Computed values

DD-r2SCAN run on zinc-blende ZnSe (F-43m), interstitial H, net spin 1 μB at charge 0 and 0 μB at charge -1 (remark: one charge is never the lowest (negative U); one vibration describes it poorly; from an extrapolated curve; such barriers missed their lab check, and real ones can be far lower) finished: classical thermal barrier for hole capture from the 1D configuration-coordinate model, starting charge state -1 = 0.24 eV
DFT (r2SCAN) run on monoclinic ZrO2 (P21/c), interstitial C, net spin 1 μB at charge +3 and 0 μB at charge +2, in a metastable form at charge +3 (remark: one charge is never the lowest (negative U); the host also self-traps holes; such barriers missed their lab check, and real ones can be far lower) finished: classical thermal barrier for hole capture from the 1D configuration-coordinate model, starting charge state +2 = 0.12 eV
HISS run on diamond-cubic germanium (Fd-3m, no. 227), V_Ge–B_Ge pair, spin magnetic moments of 1 and 0 μB in charge states 0 and -1, respectively (remark: the spin is unsure; a lower electronic state was found; the pair isn't bound at some charges; from an extrapolated curve; such barriers missed their lab check, and real ones can be far lower) finished: classical thermal barrier for hole capture from the 1D configuration-coordinate model, starting charge state -1 = 0.06 eV
DFT (r2SCAN) run on rutile germanium oxide, point defect Cd_Ge, spin magnetic moments of 1 and 0 μB in charge states -1 and -2, respectively (remark: such barriers missed their lab check, and real ones can be far lower) finished: ΔE_b for electron capture, q = -1 (classical, from potential energy curves along the configuration coordinate) = 0.26 eV, nonradiative electron capture barrier in the Marcus approximation, charge state -1 before capture = 0.32 eV, nonradiative hole capture barrier in the Marcus approximation, charge state -2 before capture = 0.02 eV
DD-r2SCAN run on cubic yttrium(III) oxide, point defect Bi_Y, Y site surrounded by 6 O atoms averaging 2.28 Å away, m_tot(q = +1) = 1 μB, m_tot(q = 0) = 0 μB (remark: one charge is never the lowest (negative U); such barriers missed their lab check, and real ones can be far lower) finished: ΔE_b for electron capture, q = +1 (classical, from potential energy curves along the configuration coordinate) = 2.39 eV
hybrid DFT (HSE06) run on cubic scandium(III) oxide, point defect H_i, spin magnetic moments of 1 and 0 μB in charge states 0 and -1, respectively (remark: one charge is never the lowest (negative U); such barriers missed their lab check, and real ones can be far lower) finished: ΔE_b for electron capture, q = 0 (classical, from potential energy curves along the configuration coordinate) = 0.59 eV, nonradiative electron capture barrier in the Marcus approximation, charge state 0 before capture = 0.64 eV, nonradiative hole capture barrier in the Marcus approximation, charge state -1 before capture = 0.07 eV
hybrid DFT (HSE06) run on zinc-blende GaAs (F-43m), S on As's site next to a vacancy of As, net spin 1 μB at charge +1 and 0 μB at charge 0 (remark: one charge is never the lowest (negative U); one vibration describes it poorly; such barriers missed their lab check, and real ones can be far lower) finished: classical thermal barrier for hole capture from the 1D configuration-coordinate model, starting charge state 0 = 0.02 eV
DFT (r2SCAN) run on ordered Hf0.5Zr0.5O2 (Pc, no. 7), point defect N_O, O site, CN = 2 Hf + 1 Zr, ⟨d⟩ = 2.11 Å, M = 0 μB (q = +1) and 1 μB (q = 0) (remark: a lower electronic state was found; one charge is never the lowest (negative U); one vibration describes it poorly; the host also self-traps holes; such barriers missed their lab check, and real ones can be far lower) finished: classical thermal barrier for hole capture from the 1D configuration-coordinate model, starting charge state 0 = 0.27 eV
HISS run on wurtzite aluminum nitride (P6_3mc, no. 186), point defect Li_Al, spin magnetic moments of 1 and 0 μB in charge states -1 and -2, respectively (remark: from an extrapolated curve; such barriers missed their lab check, and real ones can be far lower) finished: classical thermal barrier for hole capture from the 1D configuration-coordinate model, starting charge state -2 = 0.58 eV
hybrid DFT (HSE06) run on 3C-silicon carbide (F-43m, no. 216), point defect Si_i, spin magnetic moments of 1 and 2 μB in charge states +3 and +2, respectively (remark: the spin is unsure; the carrier changes its orbital on the way; depends on the cell's size; from an extrapolated curve; such barriers missed their lab check, and real ones can be far lower) finished: ΔE_b for electron capture, q = +3 (classical, from potential energy curves along the configuration coordinate) = 0.32 eV
DD-r2SCAN run on rhombohedral LaAlO3 (R-3c), vacancy of La, net spin 5 μB at charge +2 and 4 μB at charge +1 (remark: a real capture probably passes through an excited state; the carrier changes its orbital on the way; from an extrapolated curve; such barriers missed their lab check, and real ones can be far lower) finished: classical thermal barrier for hole capture from the 1D configuration-coordinate model, starting charge state +1 = 0.04 eV, nonradiative hole capture barrier in the Marcus approximation, charge state +1 before capture = 0.04 eV
HISS run on monoclinic hafnium dioxide (P2_1/c, no. 14), H_i–Ba_Hf pair, M_tot = 1 μ_B at q = 0, M_tot = 0 μ_B at q = -1, metastable state at q = -1 (remark: one charge is never the lowest (negative U); the host also self-traps holes; from an extrapolated curve; such barriers missed their lab check, and real ones can be far lower) finished: classical thermal barrier for hole capture from the 1D configuration-coordinate model, starting charge state -1 = 0.06 eV
DD-r2SCAN run on cubic diamond (carbon), point defect Se_C, M_tot = 1 μ_B at q = -1, M_tot = 0 μ_B at q = -2, metastable state at q = -1 (remark: such barriers missed their lab check, and real ones can be far lower) finished: ΔE_b for electron capture, q = -1 (classical, from potential energy curves along the configuration coordinate) = 0.04 eV, nonradiative electron capture barrier in the Marcus approximation, charge state -1 before capture = 0.01 eV
DFT (r2SCAN) run on alpha-quartz silicon dioxide (P3_221, no. 154), P_Si–B_Si pair, M_tot = 1 μ_B at q = -1, M_tot = 0 μ_B at q = -2, metastable state at q = -2 (remark: one charge is never the lowest (negative U); the pair isn't bound at some charges; such barriers missed their lab check, and real ones can be far lower) finished: ΔE_b for electron capture, q = -1 (classical, from potential energy curves along the configuration coordinate) = 0.16 eV, nonradiative electron capture barrier in the Marcus approximation, charge state -1 before capture = 0.12 eV, nonradiative hole capture barrier in the Marcus approximation, charge state -2 before capture = 1.39 eV
HISS run on cubic indium sesquioxide, H_i–N_O pair, M_tot = 1 μ_B at q = +3, M_tot = 0 μ_B at q = +2, metastable state at q = +3 (remark: it has rearranged away from the named sites; one charge is never the lowest (negative U); the pair isn't bound at some charges; one vibration describes it poorly; such barriers missed their lab check, and real ones can be far lower) finished: ΔE_b for electron capture, q = +3 (classical, from potential energy curves along the configuration coordinate) = 0.20 eV, nonradiative electron capture barrier in the Marcus approximation, charge state +3 before capture = 0.17 eV
hybrid DFT (HSE06) run on HfSiO4 (hafnium orthosilicate) (I4_1/amd, no. 141), point defect Ni_Hf, spin magnetic moments of 2 and 1 μB in charge states -2 and -3, respectively (remark: the carrier changes its orbital on the way; such barriers missed their lab check, and real ones can be far lower) finished: ΔE_b for electron capture, q = -2 (classical, from potential energy curves along the configuration coordinate) = 0.06 eV, nonradiative electron capture barrier in the Marcus approximation, charge state -2 before capture = 0.05 eV
DD-r2SCAN run on beta-gallia (C2/m, no. 12), point defect Re_Ga, Ga site surrounded by 6 O atoms averaging 2.00 Å away, m_tot(q = +3) = 1 μB, m_tot(q = +2) = 2 μB (remark: the carrier changes its orbital on the way; the host also self-traps holes; such barriers missed their lab check, and real ones can be far lower) finished: classical thermal barrier for hole capture from the 1D configuration-coordinate model, starting charge state +2 = 0.07 eV, nonradiative hole capture barrier in the Marcus approximation, charge state +2 before capture = 0.05 eV
DFT (r2SCAN) run on MgO (Fm-3m), Pt on Mg's site, net spin 1 μB at charge -1 and 0 μB at charge -2 (remark: one vibration describes it poorly; such barriers missed their lab check, and real ones can be far lower) finished: ΔE_b for electron capture, q = -1 (classical, from potential energy curves along the configuration coordinate) = 0.41 eV, nonradiative electron capture barrier in the Marcus approximation, charge state -1 before capture = 0.14 eV, nonradiative hole capture barrier in the Marcus approximation, charge state -2 before capture = 0.79 eV
DD-r2SCAN run on ZrSiO4 (zirconium orthosilicate) (I4_1/amd, no. 141), point defect V_Si, spin magnetic moments of 1 and 0 μB in charge states -3 and -4, respectively (remark: one charge is never the lowest (negative U); from an extrapolated curve; such barriers missed their lab check, and real ones can be far lower) finished: classical thermal barrier for hole capture from the 1D configuration-coordinate model, starting charge state -4 = 0.68 eV
HISS run on zinc blende cadmium telluride (F-43m, no. 216), point defect Os_Cd, spin magnetic moments of 2 and 3 μB in charge states 0 and -1, respectively (remark: the spin is unsure; a lower electronic state was found; from an extrapolated curve; such barriers missed their lab check, and real ones can be far lower) finished: classical thermal barrier for hole capture from the 1D configuration-coordinate model, starting charge state -1 = 1.86 eV
HISS run on rutile titania (P4_2/mnm, no. 136), point defect Ir_Ti, spin magnetic moments of 0 and 1 μB in charge states -1 and -2, respectively (remark: depends on the cell's size; from an extrapolated curve; such barriers missed their lab check, and real ones can be far lower) finished: ΔE_b for electron capture, q = -1 (classical, from potential energy curves along the configuration coordinate) = 0.02 eV, nonradiative electron capture barrier in the Marcus approximation, charge state -1 before capture = 0.02 eV
DFT (r2SCAN) run on α-aluminium oxide (R-3c, no. 167), V_O–Mg_Al pair, spin magnetic moments of 0 and 1 μB in charge states +1 and 0, respectively (remark: from an extrapolated curve; such barriers missed their lab check, and real ones can be far lower) finished: ΔE_b for electron capture, q = +1 (classical, from potential energy curves along the configuration coordinate) = 1.17 eV
DD-r2SCAN run on fluorite calcium fluoride, point defect La_Ca, M_tot = 1 μ_B at q = 0, M_tot = 0 μ_B at q = -1, metastable state at q = -1 (remark: a lower electronic state was found; such barriers missed their lab check, and real ones can be far lower) finished: ΔE_b for electron capture, q = 0 (classical, from potential energy curves along the configuration coordinate) = 0.08 eV, nonradiative electron capture barrier in the Marcus approximation, charge state 0 before capture = 0.08 eV
HISS run on β-Si3N4 (P63/m), Ti on Si's site next to a vacancy of N, on the N site with 3 Si neighbours at a mean 1.73 Å, net spin 0 μB at charge +1 and 1 μB at charge 0 (remark: such barriers missed their lab check, and real ones can be far lower) finished: classical thermal barrier for hole capture from the 1D configuration-coordinate model, starting charge state 0 = 0.57 eV, nonradiative hole capture barrier in the Marcus approximation, charge state 0 before capture = 0.53 eV
DD-r2SCAN run on wurtzite gallium(III) nitride, Li_Ga–Ge_Ga pair, spin magnetic moments of 1 and 0 μB in charge states 0 and -1, respectively (remark: the carrier changes its orbital on the way; such barriers missed their lab check, and real ones can be far lower) finished: ΔE_b for electron capture, q = 0 (classical, from potential energy curves along the configuration coordinate) = 0.94 eV, nonradiative electron capture barrier in the Marcus approximation, charge state 0 before capture = 1.12 eV, nonradiative hole capture barrier in the Marcus approximation, charge state -1 before capture = 0.04 eV
DD-r2SCAN run on sinoite (disilicon dinitride oxide), point defect Ni_Si, spin magnetic moments of 4 and 3 μB in charge states 0 and -1, respectively (remark: the spin is unsure; from an extrapolated curve; such barriers missed their lab check, and real ones can be far lower) finished: classical thermal barrier for hole capture from the 1D configuration-coordinate model, starting charge state -1 = 0.35 eV
DD-r2SCAN run on c-silicon, C_i–B_Si pair, spin magnetic moments of 0 and 1 μB in charge states +1 and 0, respectively (remark: one vibration describes it poorly; the carrier changes its orbital on the way; such barriers missed their lab check, and real ones can be far lower) finished: classical thermal barrier for hole capture from the 1D configuration-coordinate model, starting charge state 0 = 0.03 eV
DFT (r2SCAN) run on CuAu-type In0.5Ga0.5As, point defect Pd_Ga, spin magnetic moments of 1 and 0 μB in charge states 0 and -1, respectively (remark: one charge would lose its carrier to a band; such barriers missed their lab check, and real ones can be far lower) finished: ΔE_b for electron capture, q = 0 (classical, from potential energy curves along the configuration coordinate) = 0.03 eV